| Crystal | System | Theory | Remark | Mean metal–anion–metal bridging angle between octahedra [degrees] |
|---|---|---|---|---|
| Ruddlesden-Popper Ba4Ti3O10 | stress-free, space group Fmm2, the ideal Ruddlesden-Popper cell's axes a ≤ b | DFT-LDA | not checked against measurements | 176.4 |